| Crystal | Symmetry | System | Theory | Minimum O-P distance [Å] | Minimum O-Mo distance [Å] | Shortest distance from O to any P site of the undistorted host lattice [Å] | O jump distance [Å] |
|---|---|---|---|---|---|---|---|
| hexagonal MoP | P-6m2, hexagonal | diffusion of interstitial oxygen, O adjacent to 1 P and 2 Mo at the highest saddle for diffusion parallel to the (001) plane | r2SCAN | 1.57 | 2.00 | 1.23 | 2.02 |